Computed values

crystal; symmetry; system; theory; remark; A_iso(¹⁷⁷Hf) [MHz]; ¹⁷⁷Hf anisotropic hyperfine parameter b (A∥ = a + 2b) [MHz]
alpha-quartz SiO2; P3221; Al on Si's site next to Hf on Si's site, charge 0, spin 1/2, about C1 symmetry, nucleus: Hf with 4 O at 1.90 to 2.01 Å, part of the defect, 2.01 Å from the atom with the most spin; DD-PBE0 on HSE06 geometries; "HSE06, which gave the structure, may spread the hole too far; the isotropic part lacks core polarization"; -23.9; 5.41